Q: What does WC give for IrLaPtSi2 [P4/nmm, No. 129] (remark: doubtful: it includes the strain energy of another functional's geometry)?
A: The formation energy from the elements is -1.13 eV atom⁻¹.

Task: estimate the LDA result for As2CoRhS2 [P21, No. 4].
Answer: formation energy from the elements -0.70 eV atom⁻¹

Q: What does MACE-MPA-0 (machine-learned potential) give for AgTaS3 [Cmcm]?
A: The formation energy from the elements is -0.62 eV atom⁻¹.

Q: What does rVV10 give for CoIn2Mg2 [P4/mmm, No. 123]?
A: The formation energy from the elements is 0.16 eV atom⁻¹.

Q: What does MACE-MPA-0 (machine-learned potential) give for KLaO6SnZr [I-4, No. 82]?
A: The formation energy from the elements is -2.78 eV atom⁻¹.

Task: estimate the r2SCAN+D3(BJ) result for a sheet of HfSeTe [P-3m1] (1 layer).
Answer: formation energy from the elements -1.18 eV atom⁻¹

Q: What does GGA-PBEsol give for FrNa2SbS4 [I-42m]?
A: The formation energy from the elements is -0.82 eV atom⁻¹.

Task: estimate the revTPSS result for Al2CV3 [P4132, No. 213] (remark: doubtful: it includes the strain energy of another functional's geometry).
Answer: formation energy from the elements -0.45 eV atom⁻¹

Q: What does r2SCAN+SOC give for Au2Ga2Y [I4/mmm, No. 139]?
A: The formation energy from the elements is -0.68 eV atom⁻¹.

Q: What does SevenNet-l3i5 (machine-learned potential) give for Cs2Ga2As2O [C2/m]?
A: The formation energy from the elements is -0.79 eV atom⁻¹.

Task: estimate the PET-OMAD-S+D3(BJ) (machine-learned potential) result for Cu2GeHgS2Te2 [Pmn21, No. 31].
Answer: formation energy from the elements -0.16 eV atom⁻¹

Q: What does HSE06 give for Zr6MoW3 [Amm2] (remark: doubtful: it includes the strain energy of another functional's geometry)?
A: The formation energy from the elements is 0.24 eV atom⁻¹.

Q: What does SevenNet-l3i5 (machine-learned potential) give for AgCuNiSn [Ama2, No. 40]?
A: The formation energy from the elements is -0.02 eV atom⁻¹.

Task: estimate the GGA-PBEsol result for HfSb2VZr5 [Amm2, No. 38].
Answer: formation energy from the elements -0.45 eV atom⁻¹

Q: What does HSE06 give for WTaAs3 [C2/m] (remark: doubtful: it includes the strain energy of another functional's geometry)?
A: The formation energy from the elements is -0.28 eV atom⁻¹.

Task: estimate the PET-OMat-S (machine-learned potential) result for ScRuSi [P-62m].
Answer: formation energy from the elements -0.88 eV atom⁻¹

Task: estimate the SOGGA result for CuGePS [R3m, No. 160] (remark: doubtful: it includes the strain energy of another functional's geometry).
Answer: formation energy from the elements -0.23 eV atom⁻¹

Task: estimate the LDA result for Al2GeO6Si [P31m, No. 157].
Answer: formation energy from the elements -2.80 eV atom⁻¹

Task: estimate the BLYP result for Co4Ge4VW3 [Pm, No. 6] (remark: doubtful: it includes the strain energy of another functional's geometry).
Answer: formation energy from the elements 0.12 eV atom⁻¹

Task: estimate the TM result for a sheet of Hf4Se5Te3 [Pm] (1 layer) (remark: doubtful: it includes the strain energy of another functional's geometry).
Answer: formation energy from the elements -1.12 eV atom⁻¹

Q: What does r2SCAN+D3(BJ) give for Se4SnZr [Cmc21, No. 36]?
A: The formation energy from the elements is -0.96 eV atom⁻¹.

Task: estimate the MS-PBEl result for Cr2MoN6W2Zr [P312, No. 149].
Answer: formation energy from the elements -0.31 eV atom⁻¹

Task: estimate the N12 result for S4Ta3 [P63/m, No. 176] (remark: doubtful: it includes the strain energy of another functional's geometry).
Answer: formation energy from the elements -0.97 eV atom⁻¹

Q: What does MS1 give for AsP2Sc4Se [P4/mmm, No. 123]?
A: The formation energy from the elements is -1.62 eV atom⁻¹.

Task: estimate the r²SCAN result for InKS2 [Pna21, No. 33].
Answer: formation energy from the elements -1.13 eV atom⁻¹

Task: estimate the MACE-MPA-0 (machine-learned potential) result for CoPd2Ni5 [R3m].
Answer: formation energy from the elements 0.08 eV atom⁻¹

Q: What does r2SCAN+D3(BJ)-ATM give for AgSb3Te4 [I4/mmm]?
A: The formation energy from the elements is -0.03 eV atom⁻¹.

Task: estimate the HSE06 result for YScAs [P4/nmm] (remark: doubtful: it includes the strain energy of another functional's geometry).
Answer: formation energy from the elements -1.20 eV atom⁻¹

Task: estimate the r2SCAN+D3(BJ) result for Br6CuRu [C2/m, No. 12].
Answer: formation energy from the elements -0.57 eV atom⁻¹

Task: estimate the optPBE-vdW result for AgCu3Ge2Se8Zn2 [C2, No. 5] (remark: doubtful: it includes the strain energy of another functional's geometry).
Answer: formation energy from the elements -0.32 eV atom⁻¹

Task: estimate the r2SCAN+SOC result for a sheet of W2SeTe3 [Cm] (1 layer) (remark: doubtful: it includes the strain energy of another functional's geometry).
Answer: formation energy from the elements -0.15 eV atom⁻¹

Task: estimate the PET-OMAD-S (machine-learned potential) result for Al2AsIn3P4 [C2, No. 5].
Answer: formation energy from the elements -0.33 eV atom⁻¹